Within r2SCAN+rVV10, N₂ adsorbed on the α-cristobalite SiO₂ (101) surface with 2.4 OSiMe3 nm⁻² and 2.4 OH nm⁻² (intact molecule, surface coverage 0.61 nm^-2) (remark: one of several forms of this termination) is found to have an O-H(surf)···N hydrogen bond length (shortest, H···N) of 2.21 Å and a largest change in N–N bond distance upon adsorption of 0.000 Å.